Calculated properties

[DFT (r2SCAN)] amorphous InGaZnO4 of low density (5.53 g/cm³), Ga atom (bonded to 5 O; 3.34 Å from the defect) at an O vacancy holding two H (charge 0; as two H on metals; the missing O was bonded to 1 In and 2 Ga; nearest metals Ga at 1.6 Å, In at 2.2 Å, Ga at 2.5 Å, Zn at 2.9 Å and Ga at 3.6 Å) (remark: not checked against measurements; a learned potential made the glass; with the core hole its sign may differ): Ga 1s XPS binding energy shift (initial-state approximation) referenced to the mean of all Ga sites in the defect-free film = -0.22 eV, Ga 1s BE shift (initial state only, same atom, defective minus pristine) = -0.64 eV